Simulation summary

At the r2SCAN+rVV10 level, a surface Cu atom (bonded to 9 Cu, and to F of the adsorbate; level with the adsorbate-free surface's top heavy atom; one of 3 alike) beside reacted ClF (split into F (on Cu) and Cl (on Cu)) on bare Cu(111) (coverage 1.14 per nm²) (remark: other products may be lower) shows a min. Cu-Cu bond distance of 2.46 Å, an upper end of the Cu–Cu bond-length range of 2.62 Å and a distance from surface Cu to the bonded F atom of the adsorbate of 2.09 Å.